Simulation summary

the aqueous cleavage of the Si-H bond of SiH(SiH3)2-H (a cluster model of silicon) by HF2⁻ with NH4⁺ (associative mechanism, 3 additional explicit waters, preformed etchant complex at 1 mol/L) was studied in PBE0-D3(BJ)/SMD//B3LYP-D4 (remark: this method missed its lab check), where its Gibbs free energy of association of the separated reactants into the reactant complex at 25 °C equals 29.8 kJ mol⁻¹, its Gibbs free energy of the first transition state (Si-F bond formation and 2 H transfers) relative to the separated reactants at 25 °C equals 73.4 kJ mol⁻¹, its G(adduct intermediate) − G(separated reactants) at 25 °C equals 68.2 kJ mol⁻¹, its Gibbs free energy of TS2 (Si–H bond cleavage with H transfer) relative to the separated reactants at 25 °C equals 83.1 kJ mol⁻¹ and its free energy of the product complex with respect to the isolated reactants at 25 °C equals -20.5 kJ mol⁻¹. the aqueous cleavage of the Si-N bond of Si(NHSiH3)2(NH2)-NH2 (a cluster model of silicon nitride) by F⁻ (3 further explicit waters, etchant at 1 mol/L, associative path) was studied in DLPNO-CCSD(T)/CBS//B3LYP-D4 plus ωB97M-V/SMD solvation (remark: this method missed its lab check), where its Gibbs free energy of association of the separated reactants into the reactant complex at 25 °C equals 29.1 kJ mol⁻¹, its ΔG_TS1 relative to the sum of the isolated reactants (Si–F bond making, T = 25 °C) equals 61.3 kJ mol⁻¹, its Gibbs free energy of the first intermediate (adduct) relative to the separated reactants at 25 °C equals 47.5 kJ mol⁻¹, its G_rel of intermediate 2 (adduct, 25 °C, reference: reactants at infinite separation) equals 37.1 kJ mol⁻¹, its Gibbs free energy of TS3 (Si-N bond cleavage) relative to the separated reactants at 25 °C equals 65.6 kJ mol⁻¹ and its free energy of the product complex with respect to the isolated reactants at 25 °C equals -0.1 kJ mol⁻¹. Within r2SCAN-D4/SMD//B3LYP-D4, water attack on the SiN_x model cluster Si(NH2)3-NHSi(OH)3 in the aqueous phase with rupture of the Si–N bond (in neat water with 3 additional explicit waters, associative route) (remark: this method missed its lab check) is found to have a Gibbs free energy of association of the separated reactants into the reactant complex at 25 °C of -3.3 kJ mol⁻¹, a relative Gibbs energy of TS1 (Si-O bond forming and H transfer, 25 °C, separated reactants taken as zero) of 39.5 kJ mol⁻¹, a Gibbs free energy of the first intermediate (adduct) relative to the separated reactants at 25 °C of -15.7 kJ mol⁻¹, a Gibbs free energy of the second transition state (H transfer) relative to the separated reactants at 25 °C of 12.5 kJ mol⁻¹, a G_rel of intermediate 2 (adduct, 25 °C, reference: reactants at infinite separation) of -19.8 kJ mol⁻¹ and an Int3 adduct free energy vs. free reactants (25 °C) of -0.8 kJ mol⁻¹. Within PBE0-D3(BJ)/SMD//B3LYP-D4, the reaction of H2O2 with Y(OH)2(H2O)–OY(OH)2(H2O) (model compound for Y2O3) in water that cleaves the Y–O linkage but not the reagent's O–O bond (3 additional explicit waters, etchant concentration 1 mol/L, via initial coordination of the entering group to the metal) (remark: this method missed its lab check; includes the metal's uptake of water; the metal may hold too few waters; forms with a further bridge, which can be much lower, were left out) is found to have a Gibbs free energy of association of the separated reactants into the reactant complex at 25 °C of -43.8 kJ mol⁻¹, a ΔG_TS1 relative to the sum of the isolated reactants (Y–O bond making, T = 25 °C) of -30.9 kJ mol⁻¹, a free energy of intermediate 1 (bond not yet cleaved, new ligand other than water bound to the metal) at 25 °C with respect to the separated reactants of -35.3 kJ mol⁻¹, a free energy of the second transition state (2 hydrogen transfers) with respect to the isolated reactants at 25 °C of -28.0 kJ mol⁻¹, a free energy of intermediate 2, with the bond unbroken and a new non-aqua ligand on the metal centre, relative to the isolated reactants at 25 °C of -69.1 kJ mol⁻¹ and a Gibbs free energy of TS3 (Y-O bond cleavage) relative to the separated reactants at 25 °C of -25.4 kJ mol⁻¹. the aqueous oxidation of the Si-Si bond of Si(SiH3)(NH2)(OH)-SiH3 (a cluster model of silicon with nitrogen) by H2O2 (stepwise oxidation mechanism, 3 additional explicit waters, etchant concentration 1 mol/L) was studied in DLPNO-CCSD(T)/CBS//B3LYP-D4 plus ωB97M-V/SMD solvation (remark: this method missed its lab check), where its Gibbs free energy of association of the separated reactants into the reactant complex at 25 °C equals 37.3 kJ mol⁻¹, its Gibbs free energy of the first transition state (Si-O bond formation and 4 H transfers) relative to the separated reactants at 25 °C equals 83.4 kJ mol⁻¹, its G(adduct intermediate) − G(separated reactants) at 25 °C equals -2.4 kJ mol⁻¹, its second transition-state free energy at 25 °C for silicon–oxygen bond formation with hydrogen transfer and cleavage of the Si–Si and O–O bonds, referenced to infinitely separated reactants equals 38.7 kJ mol⁻¹ and its free energy of the product complex with respect to the isolated reactants at 25 °C equals -542.8 kJ mol⁻¹. B–O bond cleavage in B(OH)2-OSi(OH)3 (a borosilicate glass cluster model) by H2SO4 in aqueous solution (associative mechanism, 3 additional explicit waters, preformed etchant complex at 1 mol/L) was studied in PBE0-D3(BJ)/SMD//B3LYP-D4 (remark: this method missed its lab check), where its Gibbs free energy of association of the separated reactants into the reactant complex at 25 °C equals 12.1 kJ mol⁻¹, its Gibbs free energy of the first transition state (B-O bond formation and 2 H transfers) relative to the separated reactants at 25 °C equals 53.5 kJ mol⁻¹, its Gibbs free energy of the first intermediate (adduct) relative to the separated reactants at 25 °C equals 30.3 kJ mol⁻¹, its free energy of the second transition state (2 hydrogen transfers) with respect to the isolated reactants at 25 °C equals 46.3 kJ mol⁻¹, its G_rel of intermediate 2 (adduct, 25 °C, reference: reactants at infinite separation) equals 46.3 kJ mol⁻¹ and its Gibbs free energy of TS3 (B-O bond cleavage) relative to the separated reactants at 25 °C equals 60.9 kJ mol⁻¹. the aqueous cleavage of the Si-Si bond of SiH3-SiH3 (a cluster model of silicon) by water (3 additional explicit water molecules, pure water, direct pathway without an adduct) was studied in PBE0-D3(BJ)/SMD//B3LYP-D4 (remark: this method missed its lab check), where its Gibbs free energy of association of the separated reactants into the reactant complex at 25 °C equals 17.0 kJ mol⁻¹, its Gibbs energy of the first transition state relative to the separated reactants (Si-O forms, Si-Si breaks and 2 H transfers, 25 °C) equals 127.3 kJ/mol, its Gibbs free energy change from the separated reactants to the bond-cleaved intermediate bearing a new group on the central atom at 25 °C equals 104.8 kJ mol⁻¹ and its free energy of the product complex with respect to the isolated reactants at 25 °C equals -38.2 kJ mol⁻¹. the Ge–H oxidation reaction of GeH(GeH3)2-H (a model cluster for germanium) with the HO2⁻ ion in aqueous solution (2 additional explicit water molecules, 1 M etchant, single-step oxidation) was studied in PBE0-D3(BJ)/SMD//B3LYP-D4 (remark: this method missed its lab check), where its Gibbs free energy of association of the separated reactants into the reactant complex at 25 °C equals 26.9 kJ mol⁻¹, its free energy of activation (ΔG‡) measured from the separate reactants for rupture of the Ge-H and O-O bonds to give new Ge-O and H-O bonds at 25 °C equals 115.0 kJ mol⁻¹ and its free energy of the product complex with respect to the isolated reactants at 25 °C equals -333.4 kJ mol⁻¹. Within PBE0-D3(BJ)/SMD//B3LYP-D4, the aqueous-phase H2O2 oxidation of the Si-Si bond in a Si(SiH3)(SnH3)(OH)-SiH3 cluster representing SiGeSn (3 additional explicit water molecules, 1 M etchant, single-step oxidation) (remark: this method missed its lab check) is found to have a Gibbs free energy of association of the separated reactants into the reactant complex at 25 °C of 14.9 kJ mol⁻¹, a Gibbs energy of the transition state relative to the separated reactants (2 Si-O bonds form, Si-Si breaks, O-O breaks and 4 H transfers, 25 °C) of 118.3 kJ/mol and a free energy of the product complex with respect to the isolated reactants at 25 °C of -475.3 kJ mol⁻¹. Within r2SCAN-D4/SMD//B3LYP-D4, the two-HF pathway for Si–N cleavage of the silicon nitride model cluster Si(NHSiH3)3-NH2 in water (associative mechanism, 3 additional explicit waters, preformed etchant complex at 1 mol/L) (remark: this method missed its lab check) is found to have a Gibbs free energy of association of the separated reactants into the reactant complex at 25 °C of -14.3 kJ mol⁻¹, a ΔG_TS1 relative to the sum of the isolated reactants (Si–F bond making, T = 25 °C) of 8.9 kJ mol⁻¹, a G(adduct intermediate) − G(separated reactants) at 25 °C of -46.1 kJ mol⁻¹, a relative free energy of TS2 at 25 °C (Si-N cleavage, separated reactants taken as zero) of -21.8 kJ mol⁻¹ and a free energy of the product complex with respect to the isolated reactants at 25 °C of -97.8 kJ mol⁻¹. Y–O bond cleavage in Y(OH)F(H2O)-OY(OH)2(H2O) (a cluster model of Y2O3) by F⁻ in aqueous solution (3 additional explicit waters, etchant concentration 1 mol/L, via initial coordination of the entering group to the metal) was studied in ωB97M-V/SMD//B3LYP-D4 (remark: this method missed its lab check; includes the metal's uptake of water; the metal may hold too few waters; forms with a further bridge, which can be much lower, were left out), where its Gibbs free energy of association of the separated reactants into the reactant complex at 25 °C equals -33.8 kJ mol⁻¹, its ΔG_TS1 relative to the sum of the isolated reactants (Y–F bond making, T = 25 °C) equals -21.1 kJ mol⁻¹, its G(intermediate) − G(separated reactants) at 25 °C (bond intact, new non-aqua ligand on the metal) equals -79.5 kJ mol⁻¹, its relative free energy of TS2 at 25 °C (Y-O cleavage, separated reactants taken as zero) equals -34.2 kJ mol⁻¹ and its free energy of the product complex with respect to the isolated reactants at 25 °C equals -36.8 kJ mol⁻¹. the aqueous-phase oxidation of Ge(SiH3)(OH)2-SiH3 (a cluster representing SiGe) at the Ge-Si bond by the HO2⁻ ion (stepwise oxidation mechanism, 4 additional explicit waters, etchant concentration 1 mol/L) was studied in r2SCAN-D4/SMD//B3LYP-D4 (remark: this method missed its lab check), where its Gibbs free energy of association of the separated reactants into the reactant complex at 25 °C equals -1.5 kJ mol⁻¹, its ΔG_TS1 relative to the sum of the isolated reactants (Si–O bond making, T = 25 °C) equals 18.9 kJ mol⁻¹, its ΔG of the pre-cleavage intermediate measured from the separated reactants at 25 °C equals 5.7 kJ mol⁻¹, its Gibbs energy of the second transition state relative to the separated reactants (Ge-O forms, Ge-Si breaks, O-O breaks and H transfer, 25 °C) equals -6.4 kJ/mol and its free energy of the product complex with respect to the isolated reactants at 25 °C equals -458.8 kJ mol⁻¹. Within PBE0-D3(BJ)/SMD//B3LYP-D4, the aqueous cleavage of the Si-Si bond of Si(BH3⁻)(SiH3)(OH)-SiH3 (a cluster model of silicon with boron) by OH⁻ (3 further explicit waters, etchant at 1 mol/L, associative path) (remark: this method missed its lab check; continuum solvation is poor at so high a charge) is found to have a Gibbs free energy of association of the separated reactants into the reactant complex at 25 °C of 8.3 kJ mol⁻¹, a ΔG_TS1 relative to the sum of the isolated reactants (Si–O bond making, T = 25 °C) of 80.9 kJ mol⁻¹, a Gibbs free energy of the first intermediate (adduct) relative to the separated reactants at 25 °C of 72.2 kJ mol⁻¹, a relative Gibbs energy ΔG of INT2 (bond cleaved, incoming group bound to the central atom, 25 °C, separated reactants as zero) of 23.5 kJ mol⁻¹, a relative Gibbs energy of the third transition state (hydrogen transfer, 25 °C, separated reactants = 0) of 26.6 kJ mol⁻¹ and a free energy of the product complex with respect to the isolated reactants at 25 °C of -51.7 kJ mol⁻¹. Within LC-ωPBE-D3(BJ)/SMD//B3LYP-D4, the aqueous cleavage of the Zn-O bond of Zn(OH)(H2O)2-OSn(OH)3 (a cluster model of an oxide of In, Ga, Zn or Sn, such as IGZO or ITO) by acid hydrolysis with H3O⁺ (3 more waters included explicitly, 1 mol dm⁻³ etchant, proceeds by hydrolysis) (remark: this method missed its lab check; a structure keeps a stray imaginary mode; includes the metal's uptake of water; the metal may hold too few waters; forms with a further bridge, which can be much lower, were left out) is found to have a Gibbs free energy of association of the separated reactants into the reactant complex at 25 °C of -119.9 kJ mol⁻¹. the reaction of H2O2 with Sn(OH)3–OSn(OH)3 (model compound for SnO2) in water that cleaves the Sn–O linkage but not the reagent's O–O bond (3 additional explicit waters, etchant concentration 1 mol/L, via initial coordination of the entering group to the metal) was studied in ωB97M-V/C-PCM//B3LYP-D4 (remark: this method missed its lab check; includes the metal's uptake of water; the metal may hold too few waters; forms with a further bridge, which can be much lower, were left out), where its Gibbs free energy of association of the separated reactants into the reactant complex at 25 °C equals -87.0 kJ mol⁻¹, its ΔG_TS1 relative to the sum of the isolated reactants (Sn–O bond making, T = 25 °C) equals -41.4 kJ mol⁻¹, its free energy of intermediate 1 (bond not yet cleaved, new ligand other than water bound to the metal) at 25 °C with respect to the separated reactants equals -81.7 kJ mol⁻¹, its Gibbs free energy of the second transition state (H transfer) relative to the separated reactants at 25 °C equals -56.2 kJ mol⁻¹, its free energy of intermediate 2, with the bond unbroken and a new non-aqua ligand on the metal centre, relative to the isolated reactants at 25 °C equals -82.1 kJ mol⁻¹ and its Gibbs free energy of TS3 (Sn-O bond cleavage) relative to the separated reactants at 25 °C equals -33.0 kJ mol⁻¹. Within PBE0-D3(BJ)/SMD//B3LYP-D4, the aqueous cleavage of the Si-O bond of SiH2(OH)-OSiH3 (a cluster model of hydrogen silsesquioxane) by F⁻ (3 further explicit waters, etchant at 1 mol/L, associative path) (remark: this method missed its lab check) is found to have a Gibbs free energy of association of the separated reactants into the reactant complex at 25 °C of 21.9 kJ mol⁻¹, a ΔG_TS1 relative to the sum of the isolated reactants (Si–F bond making, T = 25 °C) of 46.3 kJ mol⁻¹, a G(adduct intermediate) − G(separated reactants) at 25 °C of 23.9 kJ mol⁻¹ and a free energy of the product complex with respect to the isolated reactants at 25 °C of 34.8 kJ mol⁻¹. the aqueous cleavage of the Si-O bond of SiF3-OSi(OH)3 (a cluster model of SiO2) by water (helped by NH3) (3 further explicit waters, etchant at 1 mol/L, associative path) was studied in LC-ωPBE-D3(BJ)/SMD//B3LYP-D4 (remark: this method missed its lab check), where its Gibbs free energy of association of the separated reactants into the reactant complex at 25 °C equals 0.8 kJ mol⁻¹, its ΔG_TS1 relative to the sum of the isolated reactants (Si–O bond making, T = 25 °C) equals 13.7 kJ mol⁻¹, its Gibbs free energy of the first intermediate (adduct) relative to the separated reactants at 25 °C equals 5.0 kJ mol⁻¹, its free energy of the second transition state (2 hydrogen transfers) with respect to the isolated reactants at 25 °C equals 4.4 kJ mol⁻¹, its G_rel of intermediate 2 (adduct, 25 °C, reference: reactants at infinite separation) equals -51.8 kJ mol⁻¹ and its Gibbs free energy of TS3 (Si-O bond formation) relative to the separated reactants at 25 °C equals -16.8 kJ mol⁻¹. Within ωB97M-V/SMD//B3LYP-D4, the aqueous cleavage of the Si-H bond of Si(GeH3)(SiH3)(OH)-H (a cluster model of SiGe) by F⁻ (3 further explicit waters, etchant at 1 mol/L, associative path) (remark: this method missed its lab check) is found to have a Gibbs free energy of association of the separated reactants into the reactant complex at 25 °C of 21.9 kJ mol⁻¹, a ΔG_TS1 relative to the sum of the isolated reactants (Si–F bond making, T = 25 °C) of 39.4 kJ mol⁻¹, a Gibbs free energy of the first intermediate (adduct) relative to the separated reactants at 25 °C of 23.1 kJ mol⁻¹, a relative Gibbs energy ΔG of INT2 (bond cleaved, incoming group bound to the central atom, 25 °C, separated reactants as zero) of 82.7 kJ mol⁻¹, a ΔG(separated reactants → TS3) at 25 °C with 2 H transfers in TS3 of 83.9 kJ mol⁻¹ and a free energy of the product complex with respect to the isolated reactants at 25 °C of -41.0 kJ mol⁻¹. the Si–H bond-breaking reaction of the model silicon cluster SiH(SiH3)2-H with OH⁻ in water (4 extra explicit H2O, [etchant] = 1 M, associative pathway) was studied in DLPNO-CCSD(T)/CBS//B3LYP-D4 plus ωB97M-V/SMD solvation (remark: this method missed its lab check), where its Gibbs free energy of association of the separated reactants into the reactant complex at 25 °C equals 32.5 kJ mol⁻¹, its ΔG_TS1 relative to the sum of the isolated reactants (Si–O bond making, T = 25 °C) equals 52.2 kJ mol⁻¹, its Gibbs free energy of the first intermediate (adduct) relative to the separated reactants at 25 °C equals 43.9 kJ mol⁻¹, its relative free energy of TS2 at 25 °C (Si-H cleavage, separated reactants taken as zero) equals 80.6 kJ mol⁻¹, its relative Gibbs energy ΔG of INT2 (bond cleaved, incoming group bound to the central atom, 25 °C, separated reactants as zero) equals 67.5 kJ mol⁻¹ and its free energy of the product complex with respect to the isolated reactants at 25 °C equals -58.3 kJ mol⁻¹. the Si-C bond-breaking step in wet etching of low-k SiCOH (modeled by the Si(OSiH3)3-CH3 cluster) by aqueous NH2O⁻ (3 extra explicit H2O, [etchant] = 1 M, associative pathway) was studied in ωB97M-V/SMD//B3LYP-D4 (remark: this method missed its lab check), where its Gibbs free energy of association of the separated reactants into the reactant complex at 25 °C equals 34.1 kJ mol⁻¹, its ΔG_TS1 relative to the sum of the isolated reactants (Si–O bond making, T = 25 °C) equals 57.2 kJ mol⁻¹, its Gibbs free energy of the first intermediate (adduct) relative to the separated reactants at 25 °C equals 25.5 kJ mol⁻¹, its ΔG of TS2 vs. separated reactants (Si–O formation, 25 °C) equals 66.9 kJ mol⁻¹, its G_rel of intermediate 2 (adduct, 25 °C, reference: reactants at infinite separation) equals 56.9 kJ mol⁻¹ and its Gibbs energy of the third transition state relative to the separated reactants (Si-C breaks and H transfer, 25 °C) equals 121.7 kJ/mol. the aqueous cleavage of the Si-O bond of Si(OSiH3)(OH)2-OSiH3 (a cluster model of SiO2) by water (helped by H2PO4⁻) (3 further explicit waters, etchant at 1 mol/L, associative path) was studied in r2SCAN-D4/SMD//B3LYP-D4 (remark: this method missed its lab check), where its Gibbs free energy of association of the separated reactants into the reactant complex at 25 °C equals 2.3 kJ mol⁻¹, its ΔG_TS1 relative to the sum of the isolated reactants (Si–O bond making, T = 25 °C) equals 56.3 kJ mol⁻¹, its Gibbs free energy of the first intermediate (adduct) relative to the separated reactants at 25 °C equals 43.3 kJ mol⁻¹, its G_rel of intermediate 2 (adduct, 25 °C, reference: reactants at infinite separation) equals 45.7 kJ mol⁻¹, its Gibbs energy ΔG at 25 °C of transition state 3 (silicon–oxygen bond cleavage accompanied by hydrogen transfer) referenced to infinitely separated reactants equals 52.8 kJ mol⁻¹ and its free energy of the product complex with respect to the isolated reactants at 25 °C equals 17.2 kJ mol⁻¹. Si–Si bond cleavage in the silicon cluster model Si(OH)3-SiH3 by HF with HCl in aqueous solution (associative mechanism, 3 additional explicit waters, preformed etchant complex at 1 mol/L) was studied in r2SCAN-D4/SMD//B3LYP-D4 (remark: this method missed its lab check), where its Gibbs free energy of association of the separated reactants into the reactant complex at 25 °C equals 12.4 kJ mol⁻¹, its relative Gibbs energy of TS1 (Si-F bond forming and H transfer, 25 °C, separated reactants taken as zero) equals 59.7 kJ mol⁻¹, its G(adduct intermediate) − G(separated reactants) at 25 °C equals 39.3 kJ mol⁻¹, its Gibbs free energy change from the separate reactants to transition state 2 (Si–Si bond rupture with 2 H transfers) at 25 °C equals 92.6 kJ mol⁻¹ and its free energy of the product complex with respect to the isolated reactants at 25 °C equals -111.9 kJ mol⁻¹. Within ωB97M-V/C-PCM//B3LYP-D4, the oxidation by aqueous HO2⁻ of the Si-Si bond at a (100)-like SiH(OH)-Si edge site of the H-terminated Si10 cage model of silicon (stepwise oxidation mechanism, 3 additional explicit waters, etchant concentration 1 mol/L) (remark: this method missed its lab check) is found to have a Gibbs free energy of association of the separated reactants into the reactant complex at 25 °C of -16.3 kJ mol⁻¹, a ΔG_TS1 relative to the sum of the isolated reactants (Si–O bond making, T = 25 °C) of 19.9 kJ mol⁻¹, a G(adduct intermediate) − G(separated reactants) at 25 °C of -10.6 kJ mol⁻¹, a second transition-state free energy at 25 °C for silicon–oxygen bond formation with hydrogen transfer and cleavage of the Si–Si and O–O bonds, referenced to infinitely separated reactants of -2.8 kJ mol⁻¹ and a free energy of the product complex with respect to the isolated reactants at 25 °C of -518.0 kJ mol⁻¹. Within ωB97M-V/C-PCM//B3LYP-D4, the aqueous cleavage of the Hf-O bond of Hf(OH)3-OY(OH)2(H2O) (a cluster model of doped or mixed HfO2) by F⁻ (3 additional explicit waters, etchant concentration 1 mol/L, via initial coordination of the entering group to the metal) (remark: this method missed its lab check; includes the metal's uptake of water; the metal may hold too few waters; forms with a further bridge, which can be much lower, were left out) is found to have a Gibbs free energy of association of the separated reactants into the reactant complex at 25 °C of -93.9 kJ mol⁻¹, a ΔG_TS1 relative to the sum of the isolated reactants (Hf–F bond making, T = 25 °C) of -68.6 kJ mol⁻¹, a G(intermediate) − G(separated reactants) at 25 °C (bond intact, new non-aqua ligand on the metal) of -151.4 kJ mol⁻¹, a relative free energy of TS2 at 25 °C (Hf-O cleavage, separated reactants taken as zero) of -85.8 kJ mol⁻¹ and a free energy of the product complex with respect to the isolated reactants at 25 °C of -90.4 kJ mol⁻¹. the aqueous oxidation of the Si-Si bond of SiH2(OH)-Si(SiH3)2GeH3 (a cluster model of SiGe) by HO2⁻ (3 further explicit waters, etchant at 1 mol/L, multistep oxidation) was studied in ωB97M-V/C-PCM//B3LYP-D4 (remark: this method missed its lab check), where its Gibbs free energy of association of the separated reactants into the reactant complex at 25 °C equals -13.0 kJ mol⁻¹, its ΔG_TS1 relative to the sum of the isolated reactants (Si–O bond making, T = 25 °C) equals 11.4 kJ mol⁻¹, its G(adduct intermediate) − G(separated reactants) at 25 °C equals -6.8 kJ mol⁻¹, its second transition-state free energy at 25 °C for silicon–oxygen bond formation with hydrogen transfer and cleavage of the Si–Si and O–O bonds, referenced to infinitely separated reactants equals -4.6 kJ mol⁻¹ and its free energy of the product complex with respect to the isolated reactants at 25 °C equals -516.3 kJ mol⁻¹. the aqueous oxidation of the Si-Ge bond of SiH2(GeH3)-GeH3 (a cluster model of SiGe) by peracetic acid (3 further explicit waters, etchant at 1 mol/L, one-step oxidation) was studied in PBE0-D3(BJ)/SMD//B3LYP-D4 (remark: this method missed its lab check), where its Gibbs free energy of association of the separated reactants into the reactant complex at 25 °C equals 20.8 kJ mol⁻¹, its Gibbs energy of the transition state relative to the separated reactants (Si-O forms, Ge-O forms, Si-Ge breaks, O-O breaks and H transfer, 25 °C) equals 104.9 kJ/mol and its free energy of the product complex with respect to the isolated reactants at 25 °C equals -385.0 kJ mol⁻¹. Si–N bond cleavage in the silicon nitride cluster model Si(OH)3-N(SiH3)2 by F⁻ with NH4⁺ in aqueous solution (associative mechanism, 3 additional explicit waters, preformed etchant complex at 1 mol/L) was studied in r2SCAN-D4/SMD//B3LYP-D4 (remark: this method missed its lab check), where its Gibbs free energy of association of the separated reactants into the reactant complex at 25 °C equals 8.7 kJ mol⁻¹, its ΔG_TS1 relative to the sum of the isolated reactants (Si–F bond making, T = 25 °C) equals 36.2 kJ mol⁻¹, its Gibbs free energy of the first intermediate (adduct) relative to the separated reactants at 25 °C equals 20.1 kJ mol⁻¹, its Gibbs free energy of the second transition state (H transfer) relative to the separated reactants at 25 °C equals 48.8 kJ mol⁻¹, its G_rel of intermediate 2 (adduct, 25 °C, reference: reactants at infinite separation) equals 38.7 kJ mol⁻¹ and its Gibbs energy ΔG at 25 °C of transition state 3 (silicon–nitrogen bond cleavage accompanied by hydrogen transfer) referenced to infinitely separated reactants equals 41.6 kJ mol⁻¹. Within ωB97M-V/SMD//B3LYP-D4, aqueous Si–O cleavage in a borosilicate glass model (cluster Si(OH)3-OB(OH)3⁻, etchant H3PO4) (3 extra explicit H2O, [etchant] = 1 M, associative pathway) (remark: this method missed its lab check) is found to have a Gibbs free energy of association of the separated reactants into the reactant complex at 25 °C of -11.2 kJ mol⁻¹, a ΔG_TS1 relative to the sum of the isolated reactants (Si–O bond making, T = 25 °C) of 37.8 kJ mol⁻¹, a Gibbs free energy of the first intermediate (adduct) relative to the separated reactants at 25 °C of 35.2 kJ mol⁻¹, a Gibbs free energy of the second transition state (H transfer) relative to the separated reactants at 25 °C of 47.8 kJ mol⁻¹, a G_rel of intermediate 2 (adduct, 25 °C, reference: reactants at infinite separation) of 18.1 kJ mol⁻¹ and a Gibbs energy ΔG at 25 °C of transition state 3 (silicon–oxygen bond cleavage accompanied by hydrogen transfer) referenced to infinitely separated reactants of 28.7 kJ mol⁻¹. the aqueous cleavage of the Zr-N bond of ZrF3-NHZr(OH)3 (a cluster model of the oxidised surface of a nitride of Zr) by HF2⁻ (3 further explicit waters, etchant at 1 mol/L, a path on which the metal first binds the new group) was studied in PBE0-D3(BJ)/SMD//B3LYP-D4 (remark: this method missed its lab check; includes the metal's uptake of water; the metal may hold too few waters; forms with a further bridge, which can be much lower, were left out), where its Gibbs free energy of association of the separated reactants into the reactant complex at 25 °C equals -122.8 kJ mol⁻¹, its ΔG_TS1 relative to the sum of the isolated reactants (Zr–F bond making, T = 25 °C) equals -101.1 kJ mol⁻¹, its free energy of intermediate 1 (bond not yet cleaved, new ligand other than water bound to the metal) at 25 °C with respect to the separated reactants equals -173.3 kJ mol⁻¹, its ΔG of TS2 vs. separated reactants (Zr–F formation, 25 °C) equals -135.0 kJ mol⁻¹, its free energy of intermediate 2, with the bond unbroken and a new non-aqua ligand on the metal centre, relative to the isolated reactants at 25 °C equals -208.0 kJ mol⁻¹ and its Gibbs free energy of TS3 (Zr-N bond cleavage) relative to the separated reactants at 25 °C equals -132.4 kJ mol⁻¹. the aqueous cleavage of the Si-O bond of Si(CH3)(OH)2-OSiH3 (a cluster model of a low-k organosilicate) by water (helped by F⁻) (3 extra explicit H2O, [etchant] = 1 M, associative pathway) was studied in r2SCAN-D4/SMD//B3LYP-D4 (remark: this method missed its lab check), where its Gibbs free energy of association of the separated reactants into the reactant complex at 25 °C equals 3.5 kJ mol⁻¹, its ΔG_TS1 relative to the sum of the isolated reactants (Si–O bond making, T = 25 °C) equals 69.2 kJ mol⁻¹, its G(adduct intermediate) − G(separated reactants) at 25 °C equals 65.8 kJ mol⁻¹, its G(TS2) − G(separated reactants) for Si–O bond breaking with H transfer at 25 °C equals 93.9 kJ mol⁻¹ and its free energy of the product complex with respect to the isolated reactants at 25 °C equals 9.6 kJ mol⁻¹. Si–N bond cleavage in Si(CH3)(OH)2-NHSiH3 (a cluster model of SiCN) by F⁻ in aqueous solution (3 extra explicit H2O, [etchant] = 1 M, associative pathway) was studied in ωB97M-V/SMD//B3LYP-D4 (remark: this method missed its lab check), where its Gibbs free energy of association of the separated reactants into the reactant complex at 25 °C equals 23.8 kJ mol⁻¹, its ΔG_TS1 relative to the sum of the isolated reactants (Si–F bond making, T = 25 °C) equals 53.9 kJ mol⁻¹, its Gibbs free energy of the first intermediate (adduct) relative to the separated reactants at 25 °C equals 48.0 kJ mol⁻¹, its Gibbs free energy of the second transition state (H transfer) relative to the separated reactants at 25 °C equals 78.2 kJ mol⁻¹, its G_rel of intermediate 2 (adduct, 25 °C, reference: reactants at infinite separation) equals 68.8 kJ mol⁻¹ and its free energy of the product complex with respect to the isolated reactants at 25 °C equals 1.4 kJ mol⁻¹. the aqueous oxidation of the Si-Si bond of Si(OH)-Si under the dimer of a nine-atom cage cut from Si(100) and capped with H (a cluster model of silicon) by HO2⁻ (stepwise oxidation mechanism, 3 additional explicit waters, etchant concentration 1 mol/L) was studied in ωB97M-V/C-PCM//B3LYP-D4 (remark: this method missed its lab check), where its Gibbs free energy of association of the separated reactants into the reactant complex at 25 °C equals -23.2 kJ mol⁻¹, its ΔG_TS1 relative to the sum of the isolated reactants (Si–O bond making, T = 25 °C) equals 6.8 kJ mol⁻¹, its G(adduct intermediate) − G(separated reactants) at 25 °C equals -12.9 kJ mol⁻¹, its second transition-state free energy at 25 °C for silicon–oxygen bond formation with hydrogen transfer and cleavage of the Si–Si and O–O bonds, referenced to infinitely separated reactants equals 4.1 kJ mol⁻¹ and its free energy of the product complex with respect to the isolated reactants at 25 °C equals -525.1 kJ mol⁻¹.